First-principles data

When a neutral O vacancy (next to 2 Fe) in Ba3HfFe2O9 (P-3m1) (30-atom cell, from the pure elements) is calculated with r2SCAN meta-GGA, the formation energy is 1.38 eV. When a neutral vacant Ti site (site 1 of 2) in GaSiTi6 (P-6m2) (pure-element reservoirs, 24-atom supercell) is calculated with r2SCAN-L (remark: doubtful: it includes the strain energy of another functional's geometry), the formation energy is 1.67 eV. When neutral H in an interstitial position in S2Sc3Si (Immm) (pure-element reservoirs, 30-atom supercell) is calculated with SOGGA (remark: doubtful: it includes the strain energy of another functional's geometry), the formation energy is 0.20 eV. When a neutral vacant Zn site in La3OZn (Imma) (pure-element reservoirs, 30-atom supercell) is calculated with DFT-LDA (remark: doubtful: it includes the strain energy of another functional's geometry), the formation energy is 1.87 eV.